Calculated properties

Q: What does hybrid DFT (HSE06) give for hcp Ba (P63/mmc) (relaxed from hcp) (remark: doubtful)?
A: The mean Fermi velocity ⟨vF⟩ is 3.505 10⁵ m/s.

Task: estimate the DFT (LDA) result for Ti2WPt (Fm-3m) (lattice fixed to that of Ti2WCu) (remark: doubtful).
Answer: mean Fermi velocity ⟨vF⟩ 3.852 10⁵ m/s

Task: estimate the vdW-DF-C09 result for SrPd (R-3m) (remark: doubtful).
Answer: mean Fermi velocity ⟨vF⟩ 2.589 10⁵ m/s

Task: estimate the DFT (PBEsol) result for WMoPt2 (Pmmm) (lattice fixed to that of WMoRh2) (remark: doubtful).
Answer: mean Fermi velocity ⟨vF⟩ 3.474 10⁵ m/s

Q: What does hybrid DFT (HSE06) give for MgAu2Ga (P4/mmm) (remark: doubtful)?
A: The mean Fermi velocity ⟨vF⟩ is 12.85 10⁵ m/s.

Task: estimate the DFT (LDA) result for LaTi2Zn (P4/mmm).
Answer: mean Fermi velocity ⟨vF⟩ 2.550 10⁵ m/s

Q: What does hybrid DFT (HSE06) give for MgTiPdIn (P4mm) (remark: doubtful)?
A: The mean Fermi velocity ⟨vF⟩ is 5.190 10⁵ m/s.

Task: estimate the r²SCAN+D3(BJ) result for ZnSi (P21/m) (remark: doubtful).
Answer: mean Fermi velocity ⟨vF⟩ 8.036 10⁵ m/s

Task: estimate the WC result for AgB (R-3m) (remark: doubtful).
Answer: mean Fermi velocity ⟨vF⟩ 8.316 10⁵ m/s

Task: estimate the DFT (r2SCAN) result for tetragonal Mn3Ge (I4/mmm) (remark: not the ground state).
Answer: mean Fermi velocity ⟨vF⟩ 3.517 10⁵ m/s, spin polarisation in the vicinity of the Fermi level -38.25 % and maximum local spin moment 2.812 Bohr magnetons
In the lab, Mn3Ge (I4/mmm) shows an ordered moment of 3.4 μB (D0_22, for Mn, 298 K, composition Mn3.4Ge, site I).

Task: estimate the DFT (PBEsol) result for Hg2Zn (P-3m1) (remark: doubtful).
Answer: mean Fermi velocity ⟨vF⟩ 11.98 10⁵ m/s

Task: estimate the DFT (r2SCAN) result for L12-ordered CrPt3 (-1.5% (001) biaxial strain) (remark: doubtful).
Answer: mean Fermi velocity ⟨vF⟩ 3.130 10⁵ m/s

Q: What does MS1 give for TaSb2 (I4/mmm) (remark: doubtful)?
A: The mean Fermi velocity ⟨vF⟩ is 7.544 10⁵ m/s.

Task: estimate the vdW-DF-C09 result for RuRhGa2 (Fm-3m) (remark: doubtful).
Answer: mean Fermi velocity ⟨vF⟩ 7.530 10⁵ m/s

Q: What does DFT (PBEsol) give for LaTiNi2 (Amm2) (lattice fixed to that of LaScNi2)?
A: The mean Fermi velocity ⟨vF⟩ is 2.371 10⁵ m/s, the orientationally averaged unscreened plasma frequency is 3.486 eV and the mean ρ0 × λ over crystal directions is 12.21 10⁻¹⁶ Ω m².

Task: estimate the hybrid DFT (HSE06) result for SnTe2 (P-3m1) (remark: doubtful).
Answer: mean Fermi velocity ⟨vF⟩ 6.988 10⁵ m/s

Q: What does DFT (r2SCAN) give for ScZrRuCu (P4mm) (remark: doubtful)?
A: The mean Fermi velocity ⟨vF⟩ is 4.070 10⁵ m/s.

Task: estimate the rev-vdW-DF2 result for MoSi2 (P4/mmm) (lattice fixed to that of MoAl2) (remark: doubtful).
Answer: mean Fermi velocity ⟨vF⟩ 6.584 10⁵ m/s

Q: What does rev-vdW-DF2 give for Ba2AuCu (P4/mmm) (remark: doubtful)?
A: The mean Fermi velocity ⟨vF⟩ is 4.019 10⁵ m/s.

Task: estimate the DFT (PBEsol) result for NbTaAl2 (Cmmm) (remark: doubtful).
Answer: mean Fermi velocity ⟨vF⟩ 4.680 10⁵ m/s

Q: What does hybrid DFT (HSE06) give for Zr2PdGa (P4/mmm) (remark: doubtful)?
A: The mean Fermi velocity ⟨vF⟩ is 3.833 10⁵ m/s.

Q: What does DFT (LDA) give for MgLaAl2 (P4/mmm) (remark: doubtful)?
A: The mean Fermi velocity ⟨vF⟩ is 4.968 10⁵ m/s.

Q: What does TM give for ZrAuGe2 (P4/mmm)?
A: The mean Fermi velocity ⟨vF⟩ is 6.162 10⁵ m/s.

Q: What does DFT (LDA) give for Ta2MoZn (P4/mmm) (remark: doubtful)?
A: The mean Fermi velocity ⟨vF⟩ is 4.198 10⁵ m/s.

Task: estimate the DFT (PBEsol) result for MgCuInSn (P3m1) (remark: doubtful).
Answer: mean Fermi velocity ⟨vF⟩ 9.307 10⁵ m/s

Task: estimate the DFT (PBEsol) result for MgAg2Sn (P4/mmm) (remark: doubtful).
Answer: mean Fermi velocity ⟨vF⟩ 10.61 10⁵ m/s

Q: What does hybrid DFT (HSE06) give for Au2MgZn (P4/mmm) (on the lattice of Au2AgZn) (remark: doubtful)?
A: The mean Fermi velocity ⟨vF⟩ is 12.62 10⁵ m/s.

Task: estimate the MN15-L result for Pd2FeAu (P4/mmm) (remark: doubtful).
Answer: mean Fermi velocity ⟨vF⟩ 5.219 10⁵ m/s

Task: estimate the revTPSS result for IrAl3 (P-3m1) (remark: doubtful).
Answer: mean Fermi velocity ⟨vF⟩ 5.542 10⁵ m/s

Q: What does DFT (PBEsol) give for Sr2RhAg (P4/mmm)?
A: The mean Fermi velocity ⟨vF⟩ is 5.139 10⁵ m/s, the orientationally averaged unscreened plasma frequency is 3.502 eV, the bare in-plane plasma frequency ωp,ab is 3.409 eV, the Drude plasma frequency for light polarized along c is 3.682 eV, the mean ρ0 × λ over crystal directions is 26.23 10⁻¹⁶ Ω m² and the bulk resistivity × MFP, basal plane is 25.50 10⁻¹⁶ Ω m².

Q: What does AM05 give for InSb (I41/amd) (remark: doubtful)?
A: The mean Fermi velocity ⟨vF⟩ is 10.73 10⁵ m/s.

Q: What does hybrid DFT (HSE06) give for CaSn2Sb (P4/mmm) (-1.5% (001) biaxial strain) (remark: doubtful)?
A: The mean Fermi velocity ⟨vF⟩ is 7.822 10⁵ m/s and the energy difference ΔE with respect to the unstrained lattice is 2.925 meV/atom.